DFT results

Ir_Ga in ordered Ga0.75Al0.25P (#215) (alloy with ordered site occupancies) was studied in r2SCAN, where its d_min(Ir–P), q = +2 equals 2.28 Å, its Ir off-site displacement, q = +2 equals 0.02 Å, its d_min(Ir–P), q = +1 equals 2.29 Å and its Ir off-site displacement, q = +1 equals 0.08 Å.